When the monoclinic ordered Hf2.5Zr0.5N2(401) surface (space group C2/m) is calculated with r2SCAN+rVV10, the workfunction is 3.64 eV.
We ran r2SCAN+U on orthorhombic VCrO4 (space group Cmcm) and found that its r2SCAN+U full-QHA orientation-averaged linear expansion coefficient α_L(300 K) is 4.4 ppm/K and its percentage of the positive CTE contribution offset by negative-Grüneisen modes at 300 K (r2SCAN+U) is 4 %.
We ran r2SCAN on FeCo2 (space group I4/mmm) and found that its density is 8.55 g cm⁻³, its energy relative to competing phases is 7 meV/atom, its cohesive energy per atom is 4.85 eV per atom and its D(E_F) is 0.62 per eV per atom.
We ran r2SCAN+rVV10 on the (010) surface of V3Si2O8 (space group Cmce) and found that its surface energy σ is 2.17 J/m^2.
When a neutral chromium vacancy (V_Cr) in monoclinic Cr2MgS4 (space group C2/m) (Cr-rich) is calculated with r2SCAN, the defect formation enthalpy ΔH_f is 5.27 eV.
When the trigonal Zn18Mg17CaSe18S18(11-20) surface (space group P3m1) is calculated with r2SCAN, the surface energy σ is 0.50 J/m^2.
We ran HSE06 on monoclinic Ti6Sr2O11N2 (space group C2/m) and found that its computed smallest direct band-gap energy E_g,dir is 3.24 eV and its bandgap calculated with spin–orbit coupling (SOC) is 3.24 eV.
We ran r2SCAN on the hexagonal SnPdLa(10-13) surface (space group P63/mmc) and found that its surface energy σ is 0.85 J/m^2.
When beta-TiLi2O3 is calculated with the study of doping limits (r2SCAN, against HSE06's band edges), the Fermi-level limit for hole doping, measured upward from the top of the valence band is 1.57 eV.
When hexagonal AgKTe (space group P63/mmc) is calculated with r2SCAN, the V/N is 31.7 Å3/atom.
We ran HSE06 on θ-Al2O3 (space group C2/m) and found that its computed smallest direct band-gap energy E_g,dir is 6.88 eV. Experiment gives Al2O3 (α, R-3c) a band gap of 8.8 eV (direct).
We ran r2SCAN on the (114) surface of Pr3Pd4Ge4 (space group Immm) (remark: perhaps lowered by a distortion) and found that its surface energy σ is 1.11 J/m^2.
When orthorhombic TaAcO4 (space group Cmc21) is calculated with HSE06, the formation energy is -3.36 eV per atom.
When orthorhombic Ta5B6 (space group Cmmm) is calculated with r2SCAN, the rigidity modulus is 228 GPa and the Young modulus is 549 GPa.
We ran RPBE on the orthorhombic In9Mg2Sr3(123) surface (space group Immm) (remark: relaxed again to a volume 8% larger than its try's) and found that its DFT (RPBE) adsorption energy for H* is 0.01 eV.
We ran band alignment in G0W0 (on r2SCAN's bands) on the trigonal Tc2ZnO8(0001) surface (space group P-3m1) and found that its ionization energy (G0W0) is 10.24 eV and its one-shot GW electron affinity at the most stable facet is 4.44 eV.